DFT results

According to PBEsol, nickel gold silicide (Ni9AuSi2) [P4/mmm] has a ΔH_f of -0.30 eV per atom. According to r2SCAN, intermetallic Sc5Ru4Ga [P4/mmm] has a ΔH_f of -0.64 eV per atom. At the MACE-MPA-0 (machine-learned potential) level, intermetallic CrRu8 [I4/mmm] shows a ΔH_f of 0.11 eV per atom. According to PBEsol, CuGaSeS [P-4] has a ΔH_f of -0.53 eV per atom. At the r2SCAN level, ScSbS [P4/nmm] shows a ΔH_f of -1.24 eV per atom. According to MACE-MPA-0 (machine-learned potential), Cu2ZnSnS3Se [Cc] has a ΔH_f of -0.39 eV per atom. At the r2SCAN level, ordered PdS0.5Se0.5 [P-4m2] shows a ΔH_f of -0.41 eV per atom. At the PBEsol level, AgZn2GaTe4 [I-42m] shows a ΔH_f of -0.31 eV per atom. According to vdW-DF2, Sn5Cd2Se3Te4 [Imm2] (remark: doubtful: it includes the strain energy of another functional's geometry) has a ΔH_f of -0.22 eV per atom. At the HSE06 level, Mo2Co5NiAl4 [I4/mmm] shows a ΔH_f of -0.17 eV per atom. According to PET-OMat-S (machine-learned potential), intermetallic Ti3Ni2Zn [P4/mmm] has a ΔH_f of -0.30 eV per atom. According to PBEsol, yttrium gallium fluoride (YGaF6) [Fm-3m] has a ΔH_f of -3.39 eV per atom. At the optB88-vdW level, intermetallic Ir2NiSn [P4/mmm] shows a ΔH_f of 0.04 eV per atom. According to LDA, L21 VNi2Al has a ΔH_f of -0.41 eV per atom. According to r2SCAN+rVV10, silver bismuth oxide (Ag3BiO4) [I-42m] has a ΔH_f of -0.35 eV per atom. According to MACE-MPA-0 (machine-learned potential), ordered PtGe0.5Sn0.5 [Fdd2] has a ΔH_f of -0.51 eV per atom.